Calculations on SmZn12 [I4/mmm, tetragonal] with DFT (r2SCAN) (remark: 4f moments left out) yield a net magnetic moment of 0.00 μB per atom.

Calculations on Sc3Si2 [P4/mbm, tetragonal] with r2SCAN+rVV10 (remark: the magnetic order is undecided) yield a net magnetic moment of 0.12 μB per atom.